r2SCAN+rVV10 run on Mo (110), bare, trimethoxy(propyl)silane adsorbed, 1.12 nm² cell (remark: the adsorbed molecule has a nearly broken bond) finished: change in the cell's dipole moment on adsorption (positive if its positive end points outward) = 0.82 e Å, change in work function on adsorption = -1.35 eV, zero-point correction to the adsorption energy = 0.00 eV, harmonic entropy of adsorption (250 °C, 1 bar) = -258 J/(mol K)
CCSD(T)//PBE0-D3(BJ) run on gas-phase reaction [Ge(OMe)2]2 → 2 Ge(OMe)2 (remark: not checked against measurements) finished: dissociation enthalpy at 298 K = 105.7 kJ/mol